Calculated properties

Task: estimate the PBEsol + Landauer transport result for the bcc W(110) / 12.3 F atoms per nm² / bcc W(110) junction (listed from the bottom up, close-packed rows parallel) (remark: the same calculation in r2SCAN missed its lab check on sharp joins of pure metals; an idealized interface).
Answer: specific resistance 2.75 fΩ m², mean electron reflection probability 71.0 % and Landauer conductance per area 0.2582 ×10¹⁵ S/m²

Task: estimate the rev-vdW-DF2//r2SCAN+rVV10 result for MoO2Cl2 adsorbed on a full inhibitor layer of butanoic acid (bound by nPrCOOH + OH* → C4H7O2* + H2O; 3.4 per nm²), less one molecule per cell, on amorphous SiO2 surface with an OH density of 4.1 nm⁻² (cell footprint 1.45 nm²) (remark: not checked against measurements; one patch of a glass that a learned potential made; the slab has a lower form).
Answer: molecular adsorption energy (negative if bound) -0.64 eV

Q: What does r2SCAN ΔSCF on r2SCAN+rVV10 geometries give for an I atom (bonded to Si, and to In of the surface) of intact adsorbed SiH2I2 on bare amorphous InGaZnO4 (coverage 0.86 per nm²) (remark: not checked against measurements; one small patch, and a learned potential made the glass; at best metastable, as a reacted form is lower)?
A: The core-level I 3d5/2 binding-energy shift (relative to I bonded to Si in gaseous SiH2I2) is -0.36 eV, the initial-state part of the I 3d5/2 shift (relative to I bonded to Si in gaseous SiH2I2) is 1.14 eV and the final-state (screening) part of the I 3d5/2 shift (relative to I bonded to Si in gaseous SiH2I2) is -1.50 eV.

Q: What does rev-vdW-DF2 give for CH3C(C)CHC(C)CH2* on O-precovered Ru(0001), 3.9 O nm⁻² (1.02 nm² of surface per periodic cell)?
A: The net Bader charge on the adsorbate is -0.91 e, the work function change on adsorption is -0.78 eV and the highest harmonic wavenumber of the adsorbate is 3139 cm-1.

Q: What does PBEsol give for randomly placed Si vacancies in NiSi2 in Fm-3m (defect-to-lattice-site ratio 12.1:100, corresponding to 18% of the silicon positions) (remark: not fully relaxed)?
A: The shortest distance from Ni to the nearest Ni is 2.49 Å, the shortest distance from Ni to the nearest Si is 2.20 Å and the shortest distance from Si to the nearest Si is 2.42 Å.

Q: What does r2SCAN+rVV10 give for (1,3-cyclohexadiene)(methylcyclopentadienyl)iridium adsorbed on bare Ir(111) (molecular adsorbate, areal density 0.98 nm⁻²) (remark: this method missed its lab check; partly dissociated, with a bond stretched by over 18%)?
A: The adsorption energy (negative if bound) is -2.61 eV.

Q: What does CCSD(T)//ωB97X-D3(BJ) give for gaseous TiBr3 (name: titanium tribromide) (remark: not checked against measurements)?
A: The vertical electron affinity is 1.80 eV, the adiabatic electron affinity is 2.19 eV and the anion vertical detachment energy is 2.65 eV.

Q: What does HSE06 on r2SCAN+rVV10 geometries give for m-Hf0.5Zr0.5O2 (space group P21/c) with substitutional La at 6.25% and Sc at 6.25% of cation sites plus charge-compensating vacancies at 3.12% of O sites (zero pressure, one Hf14Zr14La2Sc2O62 SQS) (remark: not checked against measurements; the polar phase is strongly distorted)?
A: The highest filled level relative to the polar Pca21 phase's (aligned at the anions) is 0.02 eV and the lowest empty level relative to the polar Pca21 phase's (aligned at the anions) is 0.12 eV.

Task: estimate the detailed balance with unit sticking on rev-vdW-DF2 result for CH2CHCHCH2 adsorbed on Al-terminated θ-CuAl2(001) (remark: this method missed its lab check on binding energies).
Answer: log10 of the desorption rate constant in s⁻¹ (200 °C) -0.5, log10 of the desorption rate constant in s⁻¹ (300 °C) 2.9 and log10 of the desorption rate constant in s⁻¹ (400 °C) 5.3

Task: estimate the PBEsol result for the band of the up-and-down vibration of H bonded to three Cu (one mode per cell) at the reacting site after the step aniline → NHPh* + H* (aniline dissociates at a bond to H) on pristine Cu(111) slab (cell covering 0.9 square nanometres) (remark: not checked against measurements; the product may have lower forms).
Answer: infrared intensity (per cell, field normal to the surface) 1.2 km/mol

Task: estimate the r2SCAN+rVV10 result for single Na atom on free-standing monolayer 1H-MoSe2 with one Se of the top layer substituted by O (remark: not checked against measurements).
Answer: barrier to pass through the sheet from where it lands (from above) 5.48 eV and barrier to pass through the sheet from where it lands (from below) 4.97 eV

Task: estimate the HSE06//r2SCAN+rVV10 result for hydroxylated m-HfO2(-111) (2.3 nm⁻² terminal OH, 2.3 nm⁻² bridging OH) with 1.5 nm⁻² adsorbed HCl (simulation cell with a 1.31 nm² cross-section parallel to the surface).
Answer: shift of the vacuum level from the unmodified surface (against the potential deep in the slab) 0.35 eV

Q: What does rev-vdW-DF2 give for the surface reaction Ti(CH3)(NH)Cl3_ads → Ti(CH3)Cl3_ads + NH_ads at the N/Ti-terminated (100) surface of TiN (remark: the barrier may be too low, as DFT didn't follow the whole path)?
A: The Ti-N distance in the transition state (breaking bond) is 3.09 Å, the magnitude of the transition state's imaginary frequency (rigid slab) is 60 cm-1, the net Bader charge on the adsorbate in the transition state is -1.43 e and the zero-point correction to the forward barrier is 0.00 eV.

Task: estimate the r2SCAN + T-matrix and Boltzmann transport result for P on O's site in rutile SnO2 in P42/mnm (charge +5, P relaxed off the site, like an interstitial beside a vacancy, no free-carrier scattering, 1e20 defects/cm³) (remark: this method missed its lab check on dopants that give free carriers; its structure depends on the supercell's size).
Answer: mean phonon-defect scattering rate from the mass change alone (1.5 THz) 0.012 ns⁻¹, mean phonon-defect scattering rate from the mass change alone (2 THz) 0.037 ns⁻¹, mean phonon-defect scattering rate from the mass change alone (3 THz) 0.19 ns⁻¹, mean phonon-defect scattering rate from the mass change alone (4 THz) 1.7 ns⁻¹, mean phonon-defect scattering rate from the mass change alone (6 THz) 22 ns⁻¹ and mean phonon-defect scattering rate from the mass change alone (8 THz) 9.8 ns⁻¹

Task: estimate the rev-vdW-DF2 result for RhCl2/Rh(111) (remark: this method missed its lab check).
Answer: formation energy (against Rh(s), HCl(g) and H2(g)) -1.26 eV

Task: estimate the PBE0-D3(BJ) result for the gas-phase reaction SnCl2(NH3) → SnCl2 + NH3.
Answer: Sn-N distance to the leaving ligand in the reactant 2.376 Å, total Wiberg-Mayer bond order to the leaving ligand 0.43, relaxed force constant of the bond that breaks 73 N/m, Bader charge on the leaving ligand in the reactant 0.12 e and electronic dissociation energy to unrelaxed fragments 104 kJ/mol